Calculated properties

* Nb5BGe3 in P63/mcm, Sb substituting for Ge, 8.33% Sb: r²SCAN lattice constant a 7.774 Å, lattice constant c 5.354 Å, mean distance from the doped site to its 13 nearest neighbours 2.962 Å, change in volume per atom 1.230 %
* AlAgY in P31m, #157, point defect Ni_Ag (next to 6 Al and 3 Y), 1/9 substitution: r²SCAN lattice constant a 7.217 Å, lattice constant c 4.177 Å, mean distance from the doped site to its 9 nearest neighbours 2.678 Å, change in volume per atom -1.531 %
* NaScP2S6 in Fdd2, Zr substituting for Sc, 1 in 4: r²SCAN lattice constant a 8.242 Å, lattice constant b 11.27 Å, lattice constant c 21.88 Å, mean distance from the doped site to its 6 nearest neighbours 2.621 Å, change in volume per atom 0.120 %
* Al₄CuAg₃La₂ in P4̄m2, #115, point defect Ga_Al (site 2 of 3), Ga doping level: 25%: r²SCAN lattice constant a 4.422 Å, lattice constant c 10.61 Å, mean distance from the doped site to its 4 nearest neighbours 2.640 Å, change in volume per atom -0.182 %
* KICl2 in P63/mmc, Rb substituting for K, 1 out of 8: r²SCAN lattice constant a 5.012 Å, lattice constant c 15.54 Å, mean distance from the doped site to its 6 nearest neighbours 3.291 Å, change in volume per atom 1.548 %
* Ni₃Sc₃Mg₂ in P6₃/mcm, #193, point defect Mn_Ni, 1/12 substitution: r²SCAN lattice constant a 7.726 Å, lattice constant c 5.395 Å, mean distance from the doped site to its 11 nearest neighbours 2.853 Å, change in volume per atom 1.329 %
* Fe₂UCSi in Cmcm, #63: PBEsol lattice constant a 3.667 Å, lattice constant b 10.59 Å, lattice constant c 6.433 Å
* AlB2-type ZrB₂, point defect Mg_Zr, 1/8 substitution: r²SCAN lattice constant a 3.155 Å, lattice constant c 3.559 Å, mean distance from the doped site to its 12 nearest neighbours 2.537 Å, change in volume per atom -0.602 %